Computed values

Hf(TeO3)F2 [P-1] was studied in r²SCAN+D4, where its formation energy from the elements equals -2.76 eV/atom.

Within r2SCAN, orthorhombic AlNa3As2 [Ibam, orthorhombic] is found to have a formation energy from the elements of -0.66 eV/atom.